Task: estimate the PBEsol result for Ca₃LaSn₂ in No. 164.
Answer: average DOS within approximately ±0.4 eV of the Fermi level 0.543 states/eV per atom

Task: estimate the PBE result for Al₃Ag in No. 221.
Answer: average DOS within approximately ±0.4 eV of the Fermi level 0.357 states/eV per atom, GH 19.46 GPa, isotropic Young's modulus in the Voigt–Reuss–Hill (VRH) scheme 54.11 GPa, polycrystalline Poisson's ratio ν (Hill average) 0.390, longitudinal sound speed in the polycrystalline material 4.834 km/s and transverse sound velocity vt of the polycrystalline aggregate 2.051 km/s

Task: estimate the BLYP result for a neutral Al-on-V antisite in Al3V3N8 in P-6 (28-atom cell) (remark: doubtful: a reported test of magnetic order or of stability may not show what is said of it).
Answer: average DOS within approximately ±0.4 eV of the Fermi level 0.018 states/eV per atom

Q: What does GFN1-xTB (tight binding) give for a neutral C-on-Si antisite (site 3 of 7) in Si₇C in No. 8 (32-atom supercell)?
A: The average DOS within approximately ±0.4 eV of the Fermi level is 0.198 states/eV per atom.

Q: What does PBEsol give for Sc₂NiAl₃ in No. 164?
A: The average DOS within approximately ±0.4 eV of the Fermi level is 0.396 states/eV per atom, the GH is 36.10 GPa, the isotropic Young's modulus in the Voigt–Reuss–Hill (VRH) scheme is 96.13 GPa, the maximum phonon frequency at Γ (simulation cell) is 376.1 cm⁻¹, the intraband plasma frequency ωp (isotropic average) is 3.556 eV and the ħω_p,ab is 2.627 eV.

Q: What does rev-vdW-DF2 give for HfPtSe3Te in Pm?
A: The average DOS within approximately ±0.4 eV of the Fermi level is 0.247 states/eV per atom.

Q: What does PBE give for a neutral Co monovacancy (site 2 of 3) in Fe₇Co₆Ni in No. 10 (28-atom supercell)?
A: The average DOS within approximately ±0.4 eV of the Fermi level is 0.779 states/eV per atom, the spin polarization around the Fermi energy is -58.98 %, the cell spin magnetic moment is 59.7 Bohr magnetons and the highest spin magnetic moment among all atomic sites is 2.849 Bohr magnetons.

Task: estimate the r2SCAN result for C15 ScNi₂.
Answer: average DOS within approximately ±0.4 eV of the Fermi level 0.783 states/eV per atom

Task: estimate the r2SCAN result for a neutral Al-on-Ni antisite (12-fold site) in Ni₂Al₅ in No. 194 (28-atom supercell).
Answer: average DOS within approximately ±0.4 eV of the Fermi level 0.315 states/eV per atom

Q: What does WC give for a B-on-N substitution (next to 3 Hf and 3 Zr) in Hf₂Zr₂CN₃ in No. 166 (1 in every 12 substituted)?
A: The average DOS within approximately ±0.4 eV of the Fermi level is 0.280 states/eV per atom.

Task: estimate the PBE+D3(BJ) result for a Nb-on-Hf substitution in HfZrTiSe₆ in No. 156 (1 in every 4 substituted).
Answer: average DOS within approximately ±0.4 eV of the Fermi level 0.278 states/eV per atom

Task: estimate the LDA result for a Si-on-Ge substitution (next to 5 Ge, 3 Nb and 2 Ta) in Ta₂NbGe₆ in No. 21 (16.7% Si doping).
Answer: average DOS within approximately ±0.4 eV of the Fermi level 0.333 states/eV per atom

Task: estimate the PBE result for a neutral Al vacancy in Al (aluminium) (27-atom supercell) (remark: doubtful: the k-mesh, or the interpolation on it, may be too coarse).
Answer: average DOS within approximately ±0.4 eV of the Fermi level 0.372 states/eV per atom

Task: estimate the PBE result for Sn substituting for Ti in TiSe in Pnma (25% Sn).
Answer: average DOS within approximately ±0.4 eV of the Fermi level 0.674 states/eV per atom

Task: estimate the PBE result for Cd substituting for In in In in Fm-3m (1 in 27).
Answer: average DOS within approximately ±0.4 eV of the Fermi level 0.449 states/eV per atom

Q: What does LDA give for an As-on-S substitution in thiospinel CuTi₂S₄ (12.5% As doping) (remark: doubtful)?
A: The average DOS within approximately ±0.4 eV of the Fermi level is 0.394 states/eV per atom.

Task: estimate the LDA+SOC result for an As-on-S substitution in Pt₂SSe₂Te in No. 156 (1 in every 4 substituted).
Answer: average DOS within approximately ±0.4 eV of the Fermi level 0.288 states/eV per atom

Task: estimate the PBEsol result for an isolated sheet of Y₄C₄I₃Br.
Answer: average DOS within approximately ±0.4 eV of the Fermi level 0.246 states/eV per atom and enthalpy of mixing from the two-dimensional end members YCI and YCBr of the same structure type 1.261 meV per atom

Q: What does r2SCAN give for a neutral Al monovacancy (next to 9 Al and 5 Ru) in Ru₂Al₃ in No. 139 (25-atom supercell)?
A: The average DOS within approximately ±0.4 eV of the Fermi level is 0.419 states/eV per atom.

Task: estimate the vdW-DF-C09 result for a W-on-Nb substitution in NbMoB₄ in No. 191 (1 in every 4 substituted).
Answer: average DOS within approximately ±0.4 eV of the Fermi level 0.411 states/eV per atom

Task: estimate the r2SCAN+D3(BJ)+SOC result for S substituting for P (next to 3 Ta and 3 W) in TaWMoP3 in P3m1 (1 in 12).
Answer: average DOS within approximately ±0.4 eV of the Fermi level 0.418 states/eV per atom

Task: estimate the PBE result for a Mn-on-Zr substitution in B2 ZrRu in No. 221 (1 in every 16 substituted).
Answer: average DOS within approximately ±0.4 eV of the Fermi level 0.356 states/eV per atom, spin polarization around the Fermi energy 7.63 %, cell spin magnetic moment 4.639 Bohr magnetons and highest spin magnetic moment among all atomic sites 3.904 Bohr magnetons

Task: estimate the LAK result for a vanadium-on-Ti substitution in Hf₃TiN₄ in No. 221 (1 in every 4 substituted).
Answer: average DOS within approximately ±0.4 eV of the Fermi level 0.383 states/eV per atom

Task: estimate the LDA result for In substituting for Pb in NaPb3 in Pm-3m (8.33% In).
Answer: average DOS within approximately ±0.4 eV of the Fermi level 0.438 states/eV per atom

Q: What does LDA give for Si₆C₅Ge in No. 8?
A: The average DOS within approximately ±0.4 eV of the Fermi level is 0.098 states/eV per atom.

Q: What does vdW-DF-C09 give for a neutral O interstitial defect in Cu3Au-type MnZn₃ (32-atom supercell) (remark: not the ground state)?
A: The average DOS within approximately ±0.4 eV of the Fermi level is 0.497 states/eV per atom, the spin polarization around the Fermi energy is -19.57 % and the highest spin magnetic moment among all atomic sites is 3.074 Bohr magnetons.

Task: estimate the PBE result for a neutral Ta monovacancy in TaPtS₂Se₂ in No. 164 (24-atom supercell).
Answer: average DOS within approximately ±0.4 eV of the Fermi level 0.326 states/eV per atom

Task: estimate the r2SCAN+D3(BJ) result for Cl substituting for S (site 1 of 4) in Zr3PtS4Te4 in Pm (1 in 8).
Answer: average DOS within approximately ±0.4 eV of the Fermi level 0.217 states/eV per atom

Task: estimate the PBEsol result for TaWO₄ in No. 113.
Answer: average DOS within approximately ±0.4 eV of the Fermi level 0.376 states/eV per atom

Q: What does PBEsol give for Co₃AlFe₂ in No. 164?
A: The average DOS within approximately ±0.4 eV of the Fermi level is 0.527 states/eV per atom, the spin polarization around the Fermi energy is -22.69 %, the highest spin magnetic moment among all atomic sites is 2.726 Bohr magnetons and the CoFe–CoAl mixing energy (Pm3̄m endmembers as reference) is -11.11 meV per atom.

Q: What does PBEsol give for a Zn-on-Mg substitution in Li₇Mg in No. 187 (1 in every 6 substituted)?
A: The average DOS within approximately ±0.4 eV of the Fermi level is 0.446 states/eV per atom.

Task: estimate the r2SCAN result for an As-on-Te substitution (next to 3 Pt) in PdPtTe₂ in No. 160 (25% As doping).
Answer: average DOS within approximately ±0.4 eV of the Fermi level 0.481 states/eV per atom